First-principles data

r2SCAN+SOC gives p-type carriers in GeAs2O7 [P-1] (remark: The holes are so heavy that they may hop rather than move in bands, which the calculation assumes) a (S²σ/τ)_max at T = 300 K of 7.3 ×10¹⁰ W/(m K² s), a (S²σ/τ)_max at T = 600 K of 13 ×10¹⁰ W/(m K² s) and a (S²σ/τ)_max at T = 900 K of 14 ×10¹⁰ W/(m K² s).
r2SCAN meta-GGA predicts that WO3 [Pbcm] has a cohesive energy with SOC of 6.33 eV/atom. In experiments on WO3 (P21/c), the cohesive energy is 2439.8 kJ/mol (enthalpy of atomisation at 298.15 K).